First-principles data

[r2SCAN] single Mn impurity atom in fluorosilicate glass (FSG) (SiOF) with 7% F, defect charge +1, ensemble average over cells (remark: not checked against measurements; the glass is a bond-switching model): ΔE‡ for 10 Å migration from the lowest-energy site = 0.78 eV
[HSE06 on r²SCAN geometries] interstitial Ti atom in OSG (SiCOH) with two methyl groups per three Si atoms, defect charge +1, ensemble average over cells (remark: not checked against measurements; the glass is a bond-switching model; an electronic state is unsure; a lower path may be missing): ΔE‡ for 10 Å migration from the lowest-energy site = 2.56 eV
[HSE06 on r²SCAN geometries] Ag atom dissolved interstitially in amorphous AlN, defect charge 0, ensemble average over cells (remark: not checked against measurements; a learned potential made the glass; charge or spin leaves the guest in some cells; may be too low, as a lower state was found; a lower path may be missing): ΔE‡ for 10 Å migration from the lowest-energy site = 2.82 eV
[HSE06 on r²SCAN geometries] an extra Tl atom in amorphous Al2O3, charge +1, mean over cells (remark: not checked against measurements; a learned potential made the glass; a lower path may be missing; the glass settles at the lowest site, which raises the barrier): ΔE‡ for 10 Å migration from the lowest-energy site = 4.63 eV
[r²SCAN+rVV10 on r²SCAN geometries] one Sb interstitial in phosphorus-doped silica glass with one P per eight Si, defect charge 0, ensemble average over cells (remark: not checked against measurements; the glass is a bond-switching model; a lower path may be missing): ΔE‡ for 10 Å migration from the lowest-energy site = 2.05 eV
[r2SCAN] Ni atom dissolved interstitially in amorphous LaAlO3, defect charge 0, ensemble average over cells (remark: not checked against measurements; a learned potential made the glass): ΔE‡ for 10 Å migration from the lowest-energy site = 1.81 eV
[r2SCAN] extra W atom in organosilicate glass (SiCOH), CH2 bridge fraction 25%, defect charge +1, ensemble average over cells (remark: not checked against measurements; the glass is a bond-switching model; a lower path may be missing; an electronic state is unsure; a saddle is unconfirmed): ΔE‡ for 10 Å migration from the lowest-energy site = 4.24 eV
[PBEsol on r²SCAN geometries] extra Au atom in organosilicate glass (SiCOH), CH2 bridge fraction 25%, defect charge 0, ensemble average over cells (remark: not checked against measurements; the glass is a bond-switching model): ΔE‡ for 10 Å migration from the lowest-energy site = 0.50 eV
[r²SCAN+rVV10 on r²SCAN geometries] Co atom dissolved interstitially in amorphous ZrSiO4, defect charge 0, ensemble average over cells (remark: not checked against measurements; a learned potential made the glass; charge or spin leaves the guest in some cells): ΔE‡ for 10 Å migration from the lowest-energy site = 1.57 eV
[HSE06 on r²SCAN geometries] extra Ir atom in amorphous SiOₓ with x = 1.75, defect charge 0, ensemble average over cells (remark: not checked against measurements; the glass is a bond-switching model): ΔE‡ for 10 Å migration from the lowest-energy site = 3.28 eV
[PBEsol on r²SCAN geometries] an extra Zn atom in amorphous SnO2, charge +2, mean over cells (remark: not checked against measurements; a learned potential made the glass; may be too low, as a lower state was found): ΔE‡ for 10 Å migration from the lowest-energy site = 2.42 eV
[DD-PBE0 on r²SCAN geometries] one excess Ag atom in amorphous carbon hydrogenated to 36 at.% H, defect charge 0, ensemble average over cells (remark: not checked against measurements; the glass is a bond-switching model; charge or spin leaves the guest in some cells; an electronic state is unsure; may be too low, as a lower state was found; a lower path may be missing): ΔE‡ for 10 Å migration from the lowest-energy site = 1.38 eV
[PBEsol on r²SCAN geometries] Y atom dissolved interstitially in amorphous LaAlO3, defect charge +3, ensemble average over cells (remark: not checked against measurements; a learned potential made the glass): ΔE‡ for 10 Å migration from the lowest-energy site = 3.25 eV
[r2SCAN] isolated W atom dissolved in bond-switching-generated amorphous SiO2 of standard density, defect charge 0, ensemble average over cells (remark: not checked against measurements; the glass is a bond-switching model; a lower path may be missing; an electronic state is unsure): ΔE‡ for 10 Å migration from the lowest-energy site = 3.63 eV